- the gas-phase reaction Ru(C2H5)Cp(CO)2 + cyclo[OSiH2OSiH2] → Ru(OSiH2OSiH2CH2CH3)Cp(CO)2, second reactant: a molecular model of a siloxane ring of two Si; surface modeled: silica: transition-state theory with Eckart tunneling on ωB97M-V//ωB97X-D3(BJ) (remark: not checked against measurements; part of the path wasn't followed, so the barrier may be higher) log₁₀ of the rate coefficient in cm³ molecule⁻¹ s⁻¹ at 100 °C in the high-pressure limit -40.0, log₁₀ of the rate coefficient in cm³ molecule⁻¹ s⁻¹ at 200 °C in the high-pressure limit -34.7, log₁₀ of the rate coefficient in cm³ molecule⁻¹ s⁻¹ at 300 °C in the high-pressure limit -31.3, log₁₀ of the rate coefficient in cm³ molecule⁻¹ s⁻¹ at 400 °C in the high-pressure limit -28.9
- reaction Ru(dmbd)(CO)3* → Ru(CH3C(CH)C(CH2)CH3)(CO)3* + H* on Ru(0001) precovered with 7.5 O per nm², 1.59 nm² cell, dmbd: 2,3-dimethylbutadiene: rev-vdW-DF2 d(C–H) at the transition state for the bond being cleaved 1.66 Å, ν_imag of the transition state (magnitude, slab frozen) 841 cm⁻¹, net Bader charge of the adsorbate at the transition state -0.52 e, ZPVE correction to the forward barrier height -0.17 eV
- bond cleavage in CH3N* yielding CH2N* and H* on the Mo/N-terminated (001) facet of β-phase Mo2N: rev-vdW-DF2 (remark: this method missed its lab check) activation energy (Ea) relative to the adsorbed reactant state 0.46 eV
- polar orthorhombic (Pca21) Hf0.5Zr0.5O2 with Sr on 3.12% of the cation sites and compensating vacancies on 1.56% of the O sites, (001)-oriented film, ε = +3% (biaxial), one Zr16Hf15SrO63 special quasirandom structure, monodomain, x1 along the long cell axis, x3 along P referenced to fluorite: GGA-PBEsol (remark: not checked against measurements) stiffness matrix element C11 110 GPa, stiffness matrix element C22 304 GPa, stiffness matrix element C33 303 GPa, stiffness matrix element C23 85 GPa, stiffness matrix element C13 29 GPa, stiffness matrix element C12 7 GPa
- GaN(10-10) with one NH2 on each surface Ga atom and one H on each surface N atom, Hf atom (in Cl3Hf; bonded to 3 Cl, and to 2 N of the surface) of the adsorbed product of the step N-H* + HfCl4 → N-HfCl3* + HCl, surface coverage 1.01 nm⁻²: HSE06 ΔSCF on r²SCAN+rVV10 geometries (remark: its lab check passed, but had no case like this; its calibration, in a metal, may not carry over; the product may have lower forms; less sure for a transition metal in a compound) Hf 4f7/2 binding energy (referenced to the vacuum level of the adsorbate-free surface, calibrated to one measured line) 20.54 eV
- SiH2N(C(CH3)(NCH(CH3)2))(CH(CH3)2)* → iPr-amd* + SiH2* on Cu(111), iPr-amd: N,N'-diisopropylacetamidinate: rev-vdW-DF2 d(N–Si) at the transition state for the bond being cleaved 2.81 Å, ν_imag of the transition state (magnitude, slab frozen) 107 cm⁻¹, net Bader charge of the adsorbate at the transition state -0.29 e, ZPVE correction to the forward barrier height -0.07 eV
- Ge(100)-(2×1), with one H on each dimer atom, reaction Ge-H* + MoO2Cl2 → Ge-Cl* + MoHO2Cl (ligand's swap with surface hydrogen), 1.28 nm² cell: r²SCAN+rVV10 Ge–Cl distance for the bond formed in the reaction, in the product 2.19 Å
- molecularly adsorbed H(acac) on Co(0001), Hacac: acetylacetone (enol): rev-vdW-DF2 shortest C-Co distance (adsorbate C, surface Co) 1.99 Å, shortest O-Co distance (adsorbate O, surface Co) 2.03 Å, length of the longest C-C bond within the adsorbed species 1.51 Å, longest intra-adsorbate C-O bond length 1.42 Å
- hexagonal wurtzite AlN, (0001) growth plane, +1% biaxial strain: GGA-PBEsol (remark: the same calculation in HSE06 missed its lab check) calculated band gap Eg 3.91 eV
- 4H-SiC, interstitial Pt, spin magnetic moments of 0 and 1 μB in charge states 0 and -1, respectively: HISS (remark: this method missed its lab check) ε(−1/0) − Ev 3.18 eV, Ec − ε(−1/0) 0.50 eV
- loss of H⁻ from ZnH(CF3) on gas-phase electron attachment to leave neutral Zn(CF3): PBE0-D3(BJ)//ωB97X-D3(BJ) (remark: not checked against measurements) 0 K thermochemical limit for the reaction 2.60 eV
- amorphous indium gallium zinc oxide with an atomic ratio of In:Ga:Zn = 1:1:4, O atom (of a hydroxyl; neighbours Zn at 2.02 Å (which has 4 O), Zn at 2.14 Å (3 O), In at 2.16 Å (5 O); H at 0.984 Å; 0.98 Å from the defect) at interstitial H (charge -1; as a hydroxyl; nearest metals Ga at 2.5 Å, Zn at 2.6 Å, Zn at 2.6 Å, In at 2.6 Å and Zn at 2.7 Å): HSE06 ΔSCF on r²SCAN geometries (remark: a learned potential made the glass; it may ionize in a larger cell; metals trap two of the electrons, and in HSE06 such forms are almost never as stable as charge +1; without the cell's charged background, about 0.2 eV higher per unit of positive charge) ΔEB(O 1s) with respect to the pristine-film O average 1.20 eV
- HfZrO4 (space group Pc), La on Hf's site, polar orthorhombic phase, Hf and Zr in alternate (001) planes, charge +2, spin 3/2, about C1 symmetry, nucleus: Hf with 7 O at 2.01 to 2.20 Å, 2.19 Å from the atom with the most spin: PBEsol on HSE06 geometries (remark: a lower, rearranged state exists; the defect's images may have set the spin's place; the isotropic part lacks core polarization) isotropic component of the ¹⁷⁷Hf hyperfine tensor -8.23 MHz, axial hyperfine constant b of hafnium-177 with A∥ = a + 2b -0.16 MHz
- O vacancy whose neighbors include 2 N in place of 2 O, near the interface of a-HfO2 on a-In2O3, 2.4 Å from interface 1 on the amorphous In2O3 side: HSE06 (remark: one site in one model; the glass itself may hold the carrier; this method missed its lab check) thermodynamic transition level ε(+3/+1) relative to the valence band maximum of amorphous In2O3 1.71 eV
- Mo(CO)2 adsorbed on tetragonal MoSi2(110) with mixed Mo/Si termination: rev-vdW-DF2 (remark: this method missed its lab check) reaction energy to form it from solid molybdenum and gaseous CH4, H2O and H2 2.93 eV
- densified amorphous SiO2, one CO2 molecule, at one cell's bottleneck, in a ring of 10 Si and 10 O atoms, centred 1.97 Å from the nearest atom of the undisturbed glass, closest contact O to O 2.47 Å: transition-state theory on r²SCAN+rVV10 (remark: not checked against measurements; the glass is a bond-switching model; uncertain by an order of magnitude or more; a real film may be far more permeable) base-10 logarithm of the gas permeability of that cell in mol/(m·s·Pa) at 25 °C in the dilute limit -46.9, base-10 logarithm of the gas permeability of that cell in mol/(m·s·Pa) at 200 °C in the dilute limit -35.6, base-10 logarithm of the gas permeability of that cell in mol/(m·s·Pa) at 400 °C in the dilute limit -29.8, base-10 logarithm of the gas permeability of that cell in mol/(m·s·Pa) at 900 °C in the dilute limit -23.8